With LDA, we obtain for the (11-20) surface of ilmenite-type ZnSnO3 (space group R-3) (10.6 Å film) a VBM depth below vacuum of 7.35 eV.
With PBEsol, we obtain for a free-standing 2D crystal of ZrBrCl a VBM depth below vacuum of 4.41 eV.
With TM, we obtain for a (001)-oriented surface of ScGaO3 (space group C2/c, monoclinic) (10.6 Å thick film) a VBM depth below vacuum of 6.32 eV.
With r²SCAN+D3(BJ), we obtain for a free-standing 2D crystal of ordered Hf0.5Ti0.5SSe (space group P2/m, monoclinic) (1L nanosheet) a VBM depth below vacuum of 5.78 eV.
With r²SCAN+D4, we obtain for the (11-20) surface of In4P3As (space group R3m) (10.5 Å film) a VBM depth below vacuum of 5.31 eV.
Calculations on a free-standing 2D crystal of Hf2ZrS3Se3 (space group P31m, trigonal) (2-layer) with optB86b-vdW yield a VBM depth below vacuum of 5.96 eV.
Calculations on a (010)-oriented surface of Ge2Si2C (space group Cm, monoclinic) (7.2 Å thick film) with vdW-DF3-opt1 yield a VBM depth below vacuum of 5.00 eV.
With PBEsol, we obtain for a (11-20)-oriented surface of HgZn2Te3 (space group P3m1, trigonal) (6.6 Å thick film) a VBM depth below vacuum of 5.13 eV.
Calculations on a (100)-oriented surface of RbBa2TaO5 (space group Immm, orthorhombic) (8.1 Å thick film) with r2SCAN yield a VBM depth below vacuum of 3.53 eV.
With HISS+SOC, we obtain for a (110)-oriented surface of Tl4ZrTe4 (space group C2/m, monoclinic) (12.1 Å thick film) a VBM depth below vacuum of 4.91 eV.
With PBEsol, we obtain for the (010) surface of MgCdTe2 (space group C2/m) (4.2 Å film) a VBM depth below vacuum of 4.87 eV.
Calculations on a (11-20)-oriented surface of CsScCdBr6 (space group P312, trigonal) (3.5 Å thick film) with PBEsol yield a VBM depth below vacuum of 6.41 eV.